First-principles data

Crystal & Space group & Case & Method & Remark & Result \\
\hline
ordered CaGa₂Se₁.₅S₂.₅ & Pm, #6 & - & DFT (PBEsol) & - & isotropic aggregate VS 2.476 km/s; Debye temperature ΘD from the average sound velocity 289.8 K \\
CuNiO₂ & C2/m, #12 & -1% equibiaxial strain in (001) & r2SCAN meta-GGA & doubtful & maximum first-shell Cu–neighbour separation r_max 1.961 Å; lattice strain Δd/d0 of the (001) planes 0.837 % \\
ordered PdSi₀.₅Ge₀.₅S₄ & P1̄, #2 & - & rVV10 & - & mh* (harmonic average over directions) 0.783 m_0; polycrystalline shear modulus in the Voigt-Reuss-Hill approximation 26.74 GPa; E_VRH 67.54 GPa; highest Γ-point phonon frequency of the simulation cell 389.8 cm-1; E_mix (ref. PdSiS₄ and PdGeS₄, both C2/m) 2.067 meV per atom; Hill-averaged Poisson ratio 0.263 \\
Pt₂NiRu₅ & I4/mmm, #139 & cell parameters taken from Co₂NiRu₅ & r2SCAN meta-GGA & - & average nearest-neighbour interatomic distance 2.557 Å; avg. NN distance at the Pt site (12 neighbors) 2.651 Å \\
LaNiGe₃ & I4mm, #107 & - & DFT (PBEsol) & - & mean atomic volume 18.3 Å³ per atom \\
Ga₂InSbTe₆ & Cm, #8 & - & HSE06+D3(BJ) & - & calculated band gap Eg 0.38 eV \\
NaNb₃O₈ & C2/c, #15 & - & DFT (PBEsol) & - & incompressibility 105 GPa \\
NaAgAu₂Se₂ & C2/m, #12 & - & optB88-vdW & - & calculated band gap Eg 0.99 eV \\
Co₃NiCu₂Sn₂ & Fmmm, #69 & - & MACE-MPA-0 (machine-learned potential) & - & incompressibility 150 GPa \\
LiAgSe & Cmme, #67 & - & PET-OMat-S+D3(BJ) (machine-learned potential) & - & formation enthalpy -0.63 eV/atom \\
Ga₅AlP₅As & P3m1, #156 & - & DFT (PBEsol) & - & formation enthalpy -0.40 eV/atom \\
Ca2Al3InO8 & Pm & - & HSE06 hybrid DFT & - & calculated band gap Eg 5.22 eV \\
HfInSe & P4/nmm, #129 & - & r2SCAN meta-GGA & - & mass per unit volume 9.646 g/cm³; average nearest-neighbour interatomic distance 2.794 Å; cell parameter a 3.860 Å; lattice constant c 8.601 Å; avg. NN distance at the In site (4 neighbors) 2.730 Å \\
ordered Sn₀.₂₅Si₀.₇₅ & Pmmn, #59 & -2.25% equibiaxial strain in (010) & HSE06 hybrid DFT & - & cell parameter a 3.940 Å; lattice constant b 8.180 Å; lattice constant c 5.606 Å; mass per unit volume 3.731 g/cm³; average nearest-neighbour interatomic distance 2.384 Å; shortest Sn nearest-neighbour distance 2.525 Å \\
LaY₃Ag₂ & P4/mmm, #123 & - & MACE-MPA-0 (machine-learned potential) & - & mean atomic volume 27.8 Å³ per atom \\
AgRhCuSi & F4̄3m, #216 & cell parameters taken from IrRhCuSi & r2SCAN meta-GGA & - & DOS within ~0.2 eV of EF 0.404 states/eV per atom; average Fermi velocity 8.025 10⁵ m/s; direction-averaged ωp 7.770 eV; direction-averaged resistivity scaling figure of merit (ρ0λ) 7.205 10⁻¹⁶ Ω m² \\